tetragonal Mo2TcSi (P4_2/mmc, #131), spin-orbit: if heavy; r²SCAN with the coupling to phonons; Sommerfeld coefficient γ in r2SCAN, with any correction for spin-orbit coupling 8.46 mJ/(mol K²)
rhombohedral BeAlPTe (R3m, #160), carriers: electrons; PBEsol, with HSE06's band energies; electron mobility from full matrix elements, along the best axis 490 cm²/(V s); electron mobility in the basal plane, where the crystal is tetragonal, trigonal or hexagonal 490 cm²/(V s); weighted electron mobility, the mobility times the density-of-states mass to the power 3/2 360 cm²/(V s); momentum relaxation time of electrons 96 fs; size of the Seebeck coefficient with 10¹⁸ electrons per cm³, by that model 410 μV/K; electrons' density-of-states mass on HSE06's bands 0.83 mₑ
orthorhombic calcium iridate (Pnma, #62), (010) surface; r²SCAN; surface energy 1.4 J/m²
rhombohedral LiTaO2 (R3m, #160); HSE; complexity factor of the holes in HSE06 1.0; hole mass in HSE06, in the lightest direction 0.57 mₑ; hole mass in HSE06, in the heaviest direction 1.07 mₑ; assured complexity factor of the holes in HSE06 1.0; assured density-of-states mass of the holes in HSE06 0.68 mₑ
cubic LaZn12Al (Fm-3c, #226); DFT-LDA; volume 15 Å³ per atom
orthorhombic Sr2HfSe4 (Pbam, #55); r²SCAN+rVV10; shear modulus 27 GPa; Young's modulus 70 GPa
Ca2B2O5 (P21/c); r²SCAN (remark: without LO-TO splitting); top optical phonon 1495 cm⁻¹
rhombohedral Gd3BiMnTi3O14 (R-3m, #166); r²SCAN (remark: the magnetic order is undecided); net moment 1.1 μB per atom
rhombohedral HfZrNi2InBi (R3m, #160), temperature: 300; Boltzmann equation in PET-MAD, on a structure that the potential relaxed and DFT didn't; share of the lattice thermal conductivity that is tunnelling between modes at 300 K by the Boltzmann equation in a learned potential 1.00 %; share of the heat-carrying phonons' scattering that is by four-phonon collisions at 300 K by the Boltzmann equation in a learned potential 4.0 %; free path beyond which half of the heat is carried at 300 K by the Boltzmann equation in a learned potential 52.1 nm; lattice thermal conductivity along a at 300 K by the Boltzmann equation in a learned potential 8.65 W/(m K); lattice thermal conductivity along b at 300 K by the Boltzmann equation in a learned potential 8.65 W/(m K); lattice thermal conductivity along c at 300 K by the Boltzmann equation in a learned potential 8.01 W/(m K)
trigonal Pt2HfO6 (P-31m, #162); r²SCAN; bulk modulus 230 GPa
rhombohedral Tl3SbS3 (R3m, #160); r²SCAN+rVV10; bulk modulus 25 GPa
cubic Sc2O3 (Ia-3), gap: HSE06, wavelength: 589, thickness: 500; r²SCAN; calculated Kane energy of the transition across the least direct gap 0.00 eV
CuTaS2 (R3m); r²SCAN; energy of formation -0.8 eV per atom
monoclinic HgIn2Te2 (P2_1/m, #11); r²SCAN+rVV10; volume 30 Å³ per atom
hexagonal BaAu2 (P6/mmm, #191), (10-12) surface; r²SCAN+rVV10; work function 3.0 eV
rhombohedral TiVO3 (R-3, #148); r²SCAN+U with independent particles and r²SCAN+U's gap; spread of the onset of absorption between polarisations 0.00 eV; electronic permittivity by independent particles 9.43; absorption coefficient at 589 nm 33.02 per μm; limiting solar efficiency of a film 50 nm thick 20.3 %